ordered In₀.₁₂₅Al₀.₈₇₅N (Cm), Re_Al defect, ordered alloy, Wyckoff position 4b, coordinated by 4 N at an average distance of 1.90 Å; DD-RSH-CAM; shortest Re–N separation, defect charge +1: 1.93 angstrom; Re displacement from the ideal lattice site, charge state +1: 0.23 angstrom; shortest Re–N separation, defect charge 0: 2.00 angstrom; Re displacement from the ideal lattice site, charge state 0: 0.30 angstrom; shortest Re–N separation, defect charge -1: 2.11 angstrom; Re displacement from the ideal lattice site, charge state -1: 0.20 angstrom